According to r²SCAN, monoclinic CuP2S6 [C2/c, no. 15] has an elastic constant C11 of 42.7 GPa, an elastic constant C12 of 33.0 GPa, an elastic constant C13 of 17.4 GPa, an elastic constant C22 of 40.3 GPa, an elastic constant C23 of 18.0 GPa and an elastic constant C33 of 50.7 GPa.

According to r²SCAN, orthorhombic Hf3TaNi2 [Fmm2, no. 42] has an absolute value of eQV_zz/h at the nickel nucleus of 8.89 MHz and a highest NQR transition frequency for Ni of 4.51 MHz.